Computed values

formula, symmetry, case, functional, result
BaCa₃O₄, "C2/m, no. 12", -0.75% biaxial strain in the (010) plane, DFT (PBEsol), E_strain 1.084 meV atom⁻¹; mean in-plane stress (negative in compression) -1.421 GPa
Cd4S3Te, P3m1, -1.2% biaxial strain in the (0001) plane, vdW-DF-C09, E_strain 2.059 meV atom⁻¹; mean in-plane stress (negative in compression) -1.033 GPa
In₅AlP₆, "P-4m2, no. 115", -1.2% uniaxial strain along [001], GFN1-xTB (tight binding), E_strain 0.514 meV atom⁻¹; uniaxial stress σ (positive in tension) -0.533 GPa
GaAlNP, "P3m1, no. 156", -2% biaxial strain in the (0001) plane, DFT-LDA, E_strain 9.907 meV atom⁻¹; mean in-plane stress (negative in compression) -5.624 GPa
CaSe2, I4/mmm, +1% uniaxial strain along [001], rVV10, E_strain 0.304 meV atom⁻¹; uniaxial stress σ (positive in tension) 0.355 GPa
MgScAlO₄, "R3m, no. 160", -0.8% uniaxial strain along [11-20], DFT (PBEsol), E_strain 0.477 meV atom⁻¹; uniaxial stress σ (positive in tension) -1.612 GPa
HfZr₂TiO₈, "P-42m, no. 111", -0.75% uniaxial strain along [001], SevenNet-l3i5 (machine-learned potential), E_strain 0.544 meV atom⁻¹; uniaxial stress σ (positive in tension) -2.086 GPa
Ti₂W₃CN₄, "P3m1, no. 156", -1% biaxial strain in the (0001) plane, PET-MAD-S 1.6 (machine-learned potential), E_strain 3.770 meV atom⁻¹; mean in-plane stress (negative in compression) -6.093 GPa
BaCuGaP₂, "I-4m2, no. 119", -1% uniaxial strain along [100], SevenNet-0 (machine-learned potential), E_strain 0.482 meV atom⁻¹; uniaxial stress σ (positive in tension) -0.749 GPa
WMoS₃Se, "P3m1, no. 156", -0.5% biaxial strain in the (0001) plane, PBE+D3(BJ), E_strain 0.865 meV atom⁻¹; mean in-plane stress (negative in compression) -1.404 GPa
Y2Sc2AlInN6, P2/m, -3% biaxial strain in the (001) plane, r2SCAN meta-GGA, E_strain 33.49 meV atom⁻¹; mean in-plane stress (negative in compression) -14.91 GPa
GeSi₃O₈, "C2, no. 5", +1.5% biaxial strain in the (001) plane, DFT (PBE), E_strain 0.852 meV atom⁻¹; mean in-plane stress (negative in compression) 0.821 GPa
HfZrSe₂Te₂, -, "2D slab, +2% uniaxial strain along a shortest lattice vector, other dimensions held", PET-MAD-S 1.6 (machine-learned potential), E_strain 2.778 meV atom⁻¹; uniaxial stress (tension positive) 1.018 N/m
Li₂ZnSnS₄, "I-42m, no. 121", +1.5% uniaxial strain along [100], r2SCAN meta-GGA, E_strain 0.435 meV atom⁻¹; uniaxial stress σ (positive in tension) 0.469 GPa
Sc3BSn, Pm-3m, -2% uniaxial strain along [111], DFT-LDA, E_strain 3.855 meV atom⁻¹; uniaxial stress σ (positive in tension) -3.319 GPa
ZrTi4N5, R-3m, "+2% uniaxial strain along [0001], other dimensions held", PET-OMat-S (machine-learned potential), E_strain 5.428 meV atom⁻¹; uniaxial stress σ (positive in tension) 8.501 GPa